Computed values

DFT-r2SCAN gives Al₃MgBa (I4̄m2) an avg. Im ε_inter for λ from 800 to 2500 nm of 27.
DFT-r2SCAN gives InRhY (Pnma) an avg. Im ε_inter for λ from 800 to 2500 nm of 36.
DFT-r2SCAN predicts that AuIr₂Ti₃ (P4/mmm) has an avg. Im ε_inter for λ from 800 to 2500 nm of 37.
DFT-r2SCAN predicts that ZnCaSi₂ (Cmcm) has an avg. Im ε_inter for λ from 800 to 2500 nm of 22.
DFT-r2SCAN predicts that Y₅GeAs₄ (I4/m) has an avg. Im ε_inter for λ from 800 to 2500 nm of 14.
DFT-r2SCAN gives PtErGe (Pnma) an avg. Im ε_inter for λ from 800 to 2500 nm of 20.
DFT-r2SCAN predicts that BiSnPt₆ (P4/mmm) has an avg. Im ε_inter for λ from 800 to 2500 nm of 23.
DFT-r2SCAN gives Y2FeB10 (Pbam) an avg. Im ε_inter for λ from 800 to 2500 nm of 9.6.